Calculated properties

crystal; space group; system; method; remark; isotropic hyperfine interaction with the ²⁹Si nucleus [MHz]; b(²⁹Si) (A∥ = a + 2b) [MHz]
diamond cubic Si; Fd-3m; Au on Si's site next to interstitial F, charge 0, spin 1, about Cs symmetry, nucleus: Si with 4 Si at 2.36 Å, 3.72 Å from the atom with the most spin, mean of 2 alike; PBEsol on HSE06 geometries; "the ground state is unsure; the isotropic part lacks core polarization"; -5.94; -1.19